DFT results

Formula & Symmetry & Case & Method & Remark & Result \\
\hline
Cu4 La1 Rh2 & #139 & - & HSE06 hybrid DFT & - & electronic density of states near the Fermi level (within about 0.4 eV) 0.580 states/eV per atom \\
Pb4S3Se & Cmmm & neutral Se-on-S antisite (site 2 of 2), 32-atom cell, from the pure elements & DFT (PBEsol) & - & E_f 0.05 eV \\
Al1 Ba1 Zn2(11-20) surface & #166 & 6.6 Å film & HSE06 hybrid DFT & - & workfunction 3.21 eV \\
Au3 Ca1 Zn3(0001) surface & #176 & 10.5 Å film & DFT-LDA & doubtful: it includes the strain energy of another functional's geometry & surface formation energy 1.30 J m-2 \\